r²SCAN+rVV10 gives Cu3Ga3Te4Se2 (C2) a density of 5.90 g/cm³, an energy above competing phases of 17 meV/atom and a cohesive energy of 3.46 eV/atom.

DD-r²SCANH with spin-orbit coupling predicts that Hf2Se3S3 (Pm) has a calculated band gap of 1.43 eV.